Calculations on Ag2CuSn [P3m1, trigonal] (under an applied pressure of 6 GPa) with PBEsol (remark: doubtful) yield a DOS near E_F (about ±0.4 eV) of 0.330 states/eV per atom. Calculations on Zr4S3Se4Te [Cm, monoclinic] (at the lattice parameters of Mo4S3Se4Te) with PBE+D3(BJ) yield a DOS near E_F (about ±0.4 eV) of 0.633 states/eV per atom.